Computed values

With HSE06, we obtain for N occupying the oxygen site in underdense a-InGaZnO4 (ρ = 5.24 g cm⁻³) (O site originally coordinated by two Ga (1.80, 1.87 Å) and one Zn (1.95 Å), Fermi level at the CBM, referenced to ½N2 and ½O2) (remark: a learned potential made the glass; not checked against measurements, and a related check on crystals missed; one site in one model) a defect formation energy E^f[X^q] for q = +1 of 6.06 eV and a defect formation energy E^f[X^q] for q = -1 of 4.07 eV.